First-principles data

Compound; Case; Method; Remark; Direct multiphonon electron capture cross-section at room temperature, charge state 0 [cm²]
Si; complex of platinum on a lattice site and the fluorine interstitial (Pt_Si–Fᵢ), total spin moment of 1 μB in the 0 charge state and 0 μB in the -1 charge state, with a metastable structure in the -1 charge state; HISS + one-dimensional multiphonon theory with HSE06 coupling; such values missed their lab check badly, and real capture can be far faster; 1.1e-15
monoclinic ZrO₂; carbon interstitial (Cᵢ), total spin moment of 0 μB in the 0 charge state and 1 μB in the -1 charge state, with a metastable structure in the 0 charge state; DD-r2SCAN + one-dimensional multiphonon theory with HSE06 coupling; "one charge is never the lowest (negative U); a lower electronic state was found; such values missed their lab check badly, and real capture can be far faster"; 1.8e-15